DFT results

crystal  system  method  remark  result
amorphous indium-zinc oxide (1:3 In:Zn)  Zn atom (bonded to 4 O; 2.48 Å from the defect) at interstitial H (charge -1; as a hydroxyl; nearest metals Zn at 2.3 Å, Zn at 2.4 Å, Zn at 2.5 Å, Zn at 2.5 Å and Zn at 2.5 Å)  HSE06 on r2SCAN geometries  such values missed their lab check; a learned potential made the glass; it may ionize in a larger cell; metals trap two of the electrons, and in HSE06 such forms are almost never as stable as charge +1  C_Q(⁶⁷Zn) 18.5 MHz
amorphous In-Ga-Zn oxide (In:Ga:Zn = 1:1:4)  Zn atom (bonded to 3 O; to 4 O without the defect; 1.82 Å from the defect) at an O vacancy (charge 0; the missing O was bonded to 4 Zn; nearest metals Zn at 1.6 Å, Zn at 1.7 Å, Zn at 1.8 Å, Zn at 1.8 Å and Ga at 3.5 Å)  DFT-r2SCAN  such values missed their lab check; a learned potential made the glass  C_Q(⁶⁷Zn) 15.1 MHz; asymmetry parameter of the nuclear quadrupole interaction 0.87
amorphous gallium-zinc oxide (1:1 Ga:Zn)  Zn atom (bonded to 4 O; 3.32 Å from the defect) at interstitial H (charge -1; as H on metal; nearest metals Zn at 1.6 Å, Zn at 1.8 Å, Ga at 3.1 Å, Ga at 3.1 Å and Zn at 3.3 Å)  LAK on r2SCAN geometries  such values missed their lab check; a learned potential made the glass; usually not the lowest form at this charge  C_Q(⁶⁷Zn) -21.7 MHz
amorphous Ga-Zn oxide (Ga:Zn = 1:2)  Zn atom (bonded to 4 O; 3.38 Å from the defect) at an O vacancy holding two H (charge +2; as one H on metal and a hydroxyl; the missing O was bonded to 1 Ga and 3 Zn; nearest metals Ga at 1.7 Å, Zn at 2.1 Å, Zn at 2.3 Å, Zn at 2.9 Å and Ga at 3.4 Å)  LAK on r2SCAN geometries  such values missed their lab check; a learned potential made the glass  C_Q(⁶⁷Zn) 21.1 MHz
a-InGaZnO (In:Ga:Zn = 2:1:3)  Zn atom (bonded to 4 O at 2.03 to 2.14 Å), sample 4, generated by quenching, no defect introduced  LAK on r2SCAN geometries  such values missed their lab check; a learned potential made the glass  C_Q(⁶⁷Zn) 23.1 MHz
a-InGaZnO (In:Ga:Zn = 1:3:6)  Zn atom (bonded to 4 O; 3.86 Å from the defect) at an O vacancy holding one H (charge -1; as H on metal; the missing O was bonded to 2 Ga and 2 Zn; nearest metals Zn at 1.8 Å, Zn at 2.2 Å, Ga at 2.7 Å, Ga at 3.1 Å and Ga at 3.4 Å)  DFT-r2SCAN  such values missed their lab check; a learned potential made the glass; it may ionize in a larger cell; metals trap two of the electrons, and in HSE06 such forms are almost never as stable as charge +1  C_Q(⁶⁷Zn) -27.1 MHz; asymmetry parameter of the nuclear quadrupole interaction 0.82
amorphous indium-zinc oxide (1:2 In:Zn)  Zn atom (bonded to 4 O; 3.90 Å from the defect) at an O vacancy with two H 4.3 Å away (charge 0; as two H on metals; the missing O was bonded to 4 In; the metals nearest to the vacant site are In at 2.2 Å, In at 2.7 Å, In at 2.7 Å, In at 2.9 Å and Zn at 3.0 Å)  LAK on r2SCAN geometries  such values missed their lab check; a learned potential made the glass; includes a lasting rearrangement of the glass  C_Q(⁶⁷Zn) 12.2 MHz
amorphous In-Zn oxide (In:Zn = 5:1)  Zn atom (bonded to 4 O; 2.30 Å from the defect) at two interstitial H from a split H2 (charge 0; as one H on metal and a hydroxyl; the metals nearest to either H are In at 1.8 Å, Zn at 2.3 Å, Zn at 2.4 Å, In at 2.8 Å and In at 2.8 Å)  DFT-r2SCAN  such values missed their lab check; a learned potential made the glass  C_Q(⁶⁷Zn) 23.0 MHz; asymmetry parameter of the nuclear quadrupole interaction 0.42
amorphous gallium-zinc oxide (5:1 Ga:Zn)  Zn atom (bonded to 5 O; to 6 O without the defect; 2.72 Å from the defect) at interstitial H (charge -1; as a hydroxyl; nearest metals Ga at 2.4 Å, Ga at 2.6 Å, Zn at 2.7 Å, Ga at 3.0 Å and Ga at 3.2 Å)  LAK on r2SCAN geometries  such values missed their lab check; a learned potential made the glass; metals trap two of the electrons; includes a lasting rearrangement of the glass  C_Q(⁶⁷Zn) 20.3 MHz
amorphous In-Zn oxide (In:Zn = 1:5)  Zn atom (neighbours O at 1.90, 1.90 and 1.91 Å; nearest metal Zn at 2.74 Å; 2.08 Å from the defect) at an O vacancy (charge +2; the missing O was bonded to 4 Zn; nearest metals Zn at 2.0 Å, Zn at 2.1 Å, Zn at 2.3 Å, Zn at 2.5 Å and Zn at 3.3 Å)  LAK on r2SCAN geometries  such values missed their lab check; a learned potential made the glass; includes a lasting rearrangement of the glass  C_Q(⁶⁷Zn) 53.0 MHz; asymmetry parameter of the nuclear quadrupole interaction 0.06
a-InGaZnO (In:Ga:Zn = 5:1:3)  Zn atom (bonded to 4 O; 2.58 Å from the defect) at interstitial H (charge -1; as a hydroxyl; nearest metals Zn at 2.6 Å, In at 2.6 Å, Ga at 2.6 Å, Zn at 2.6 Å and Ga at 2.7 Å)  HSE06 on r2SCAN geometries  such values missed their lab check; a learned potential made the glass; it may ionize in a larger cell; metals trap two of the electrons, and in HSE06 such forms are almost never as stable as charge +1; includes a lasting rearrangement of the glass  C_Q(⁶⁷Zn) 15.0 MHz
a-InGaZnO (In:Ga:Zn = 2:3:1)  Zn atom (bonded to 4 O; to 5 O without the defect; 3.56 Å from the defect) at interstitial H (charge -1; as H on metal; nearest metals Zn at 1.6 Å, Ga at 1.7 Å, Ga at 3.2 Å, Ga at 3.5 Å and Zn at 3.6 Å)  DFT-r2SCAN  such values missed their lab check; a learned potential made the glass; usually not the lowest form at this charge  C_Q(⁶⁷Zn) 26.1 MHz; asymmetry parameter of the nuclear quadrupole interaction 0.56
amorphous indium-zinc oxide (1:1 In:Zn)  Zn atom (bonded to 4 O; 3.68 Å from the defect) at an O vacancy (charge 0; the missing O was bonded to 1 In and 2 Zn; nearest metals Zn at 1.4 Å, Zn at 1.7 Å, In at 1.9 Å, Zn at 3.4 Å and Zn at 3.5 Å)  HSE06 on r2SCAN geometries  such values missed their lab check; a learned potential made the glass; the sign means little, as η is near 1  C_Q(⁶⁷Zn) 21.8 MHz
amorphous gallium-zinc oxide (2:1 Ga:Zn)  Zn atom (bonded to 4 O; 3.07 Å from the defect) at interstitial H (charge -1; as a hydroxyl; nearest metals Ga at 2.4 Å, Zn at 2.5 Å, Zn at 3.1 Å, Ga at 3.1 Å and Zn at 3.2 Å)  HSE06 on r2SCAN geometries  such values missed their lab check; a learned potential made the glass; it may ionize in a larger cell; metals trap two of the electrons; the sign means little, as η is near 1  C_Q(⁶⁷Zn) 24.1 MHz
a-InGaZnO (In:Ga:Zn = 2:1:2)  Zn atom (bonded to 4 O; 2.72 Å from the defect) at an O vacancy holding two H (charge +2; as one H on metal and a hydroxyl; the missing O was bonded to 1 In, 1 Ga and 1 Zn; nearest metals Ga at 1.7 Å, In at 2.3 Å, Zn at 2.4 Å, In at 3.3 Å and Zn at 3.4 Å)  DFT-r2SCAN  such values missed their lab check; a learned potential made the glass  C_Q(⁶⁷Zn) 10.4 MHz; asymmetry parameter of the nuclear quadrupole interaction 0.53
a-InGaZnO (In:Ga:Zn = 1:1:2)  Zn atom (bonded to 4 O; 3.32 Å from the defect) at an O vacancy with one H 3.7 Å away (charge -1; as H on metal; the missing O was bonded to 2 Ga and 1 Zn; the metals nearest to the vacant site are Zn at 1.4 Å, In at 1.9 Å, Zn at 2.3 Å, Ga at 3.0 Å and Zn at 3.3 Å)  HSE06 on r2SCAN geometries  such values missed their lab check; a learned potential made the glass; metals trap two of the electrons, and in HSE06 such forms are almost never as stable as charge +1  C_Q(⁶⁷Zn) 26.7 MHz
amorphous indium-zinc oxide (2:1 In:Zn)  Zn atom (bonded to 5 O at 1.88 to 2.29 Å), sample 8, generated by quenching, no defect introduced  r2SCAN with semicore states  such values missed their lab check; a learned potential made the glass  C_Q(⁶⁷Zn) -20.7 MHz
a-InGaZnO (In:Ga:Zn = 3:1:2)  Zn atom (bonded to 4 O; to 5 O without the defect; 2.07 Å from the defect) at an O vacancy holding one H (charge -1; as H on metal; the missing O was bonded to 1 In and 3 Zn; nearest metals Zn at 1.7 Å, Zn at 1.9 Å, In at 2.0 Å, Zn at 2.1 Å and Zn at 3.3 Å)  HSE06 on r2SCAN geometries  such values missed their lab check; a learned potential made the glass; it may ionize in a larger cell; metals trap two of the electrons, and in HSE06 such forms are almost never as stable as charge +1  C_Q(⁶⁷Zn) -16.1 MHz
a-InGaZnO (In:Ga:Zn = 1:3:2)  Zn atom (bonded to 5 O at 1.97 to 2.27 Å), sample 6, generated by quenching, no defect introduced  r2SCAN with semicore states  such values missed their lab check; a learned potential made the glass  C_Q(⁶⁷Zn) 23.7 MHz
amorphous InGaZnO4 (a-InGaZnO4)  Zn atom (bonded to 4 O; 3.03 Å from the defect) at an O vacancy holding one H (charge -1; as H on metal; the missing O was bonded to 3 In and 1 Zn; nearest metals In at 2.1 Å, In at 2.1 Å, In at 2.4 Å, Zn at 2.4 Å and Zn at 3.0 Å)  HSE06 on r2SCAN geometries  such values missed their lab check; a learned potential made the glass; it may ionize in a larger cell; metals trap two of the electrons, and in HSE06 such forms are almost never as stable as charge +1  C_Q(⁶⁷Zn) -16.0 MHz
amorphous Ga-Zn oxide (Ga:Zn = 1:5)  Zn atom (neighbours O at 1.90, 2.01 and 2.17 Å; H at 1.63 Å; nearest metal Zn at 2.62 Å; 1.63 Å from the defect) at an O vacancy holding two H (charge 0; as two H on metals; the missing O was bonded to 1 Ga and 3 Zn; nearest metals Ga at 1.6 Å, Zn at 2.1 Å, Zn at 2.2 Å, Zn at 3.0 Å and Zn at 3.5 Å)  DFT-r2SCAN  such values missed their lab check; a learned potential made the glass; includes a lasting rearrangement of the glass  C_Q(⁶⁷Zn) 38.9 MHz; asymmetry parameter of the nuclear quadrupole interaction 0.72